Computed values

We ran DFT (r2SCAN) on tetragonal ZrNiP2 (P4/nmm, tetragonal) and found that its Drude plasma energy is 3.9 eV, its Fermi velocity v_F (rms) is 0.60 ×10⁶ m/s, its logarithmic average phonon frequency ω_log is 21 meV, its Allen–Dynes root-mean-square phonon frequency ω_2 is 25 meV, its EPC constant λ × second moment of the phonon energy ⟨ω²⟩ is 210 meV² and its energy below which phonons contribute 50% of the EPC constant λ is 21 meV.